| Formula | Space group | Theory | Remark | CBM effective mass [m_e] |
|---|---|---|---|---|
| GaTe | R3m | SCAN | doubtful: the gap is so narrow that the bands may be inverted | 0.23 |